Computed values

Within DFT (r2SCAN), the (11-20) surface plane of Sc4C2SSe in P-6m2 (8.6 Å thick film) is found to have an ionization energy of 4.36 eV.
A 2D form of HfPtSe3Te in Cm (2-layer-thick film) was studied in DFT (r2SCAN) (remark: doubtful), where its ionization energy equals 4.74 eV.
Within r2SCAN+D3(BJ), the (001) surface plane of SrMgGe in Pnma (4.2 Å thick film) is found to have an ionization energy of 2.28 eV.
The (11-20) surface plane of LiLuSTe in P3m1 (10.2 Å thick film) was studied in r2SCAN+D3(BJ)+SOC, where its ionization energy equals 5.17 eV.
Within hybrid DFT (HSE06), the (001) surface of CsRb4Br5 in I4/mmm (17.3 Å film) is found to have an ionization energy of 6.57 eV.
The (010) surface plane of CdGa4Bi4S in R3m (6.6 Å thick film) was studied in HISS, where its ionization energy equals 4.83 eV.
The (010) surface plane of Ga2Ti2O7 in P21/c (9.8 Å thick film) was studied in r2SCAN+D3(BJ)-ATM, where its ionization energy equals 7.54 eV.
The (11-20) surface plane of SrCuSb in P63/mmc (4.5 Å thick film) was studied in DFT-PBEsol, where its ionization energy equals 3.89 eV.
The (001) surface plane of pyrite-type GeN2 (7.0 Å thick film) was studied in DFT (LDA), where its ionization energy equals 5.30 eV.
The (010) surface plane of CdHg2Te3 in Cc (6.9 Å thick film) was studied in PBEsol+D3, where its ionization energy equals 5.03 eV.
Within HISS, the (010) surface plane of CdHgZnSe3 in Cm (8.4 Å thick film) is found to have an ionization energy of 6.42 eV.
Within rev-vdW-DF2, a sheet of InGa3Se3S in Pm (2 layers) (remark: doubtful) is found to have an ionization energy of 5.83 eV.